Simulation summary

At the EAM (force field) level, intermetallic AuAgCu₂ in I4/mmm shows a lowest Γ-point phonon frequency excluding acoustic modes (imaginary reported as negative) of 100.8 1/cm.
At the MACE-MPA-0 (machine-learned potential) level, intermetallic Co₂PdPt₅ in I4/mmm (uniaxial strain ∥ [001]: +2.4%) shows a lowest Γ-point phonon frequency excluding acoustic modes (imaginary reported as negative) of 44.51 1/cm.
At the rVV10 level, In3GaSe2S2 in Cm (at 3 GPa) shows a lowest Γ-point phonon frequency excluding acoustic modes (imaginary reported as negative) of 44.79 1/cm.
At the SevenNet-0 (machine-learned potential) level, Sc₆TaVO₂ (scandium tantalum vanadium oxide) in Fm3̄m shows a lowest Γ-point phonon frequency excluding acoustic modes (imaginary reported as negative) of -84.65 1/cm.